Within r2SCAN with semicore states, an O atom (bonded to 3 In and 1 Zn at 2.07 to 2.18 Å) in glassy InGaZnO₄ (defect-free, quenched sample 2) (remark: such values missed their lab check; a learned potential made the glass) is found to have a ¹⁷O NMR quadrupolar coupling parameter C_Q of 2.09 MHz.
one added water molecule (whole or as two hydroxyls) in amorphous Ga-Zn oxide (Ga:Zn = 1:5) (at a site beside a void where it rests at charge 0 as two hydroxyls, with O bonded to Ga at 1.90 Å, Zn at 2.01 Å, Zn at 2.10 Å, and O bonded to Zn at 1.95 Å, Zn at 2.06 Å) was studied in HSE06 (relaxed in HSE06) (remark: a learned potential made the glass; not checked against measurements, and a related check on crystals missed; one site in one model; includes a lasting rearrangement of the glass), where its energy of two hydroxyls relative to the intact molecule equals -0.53 eV.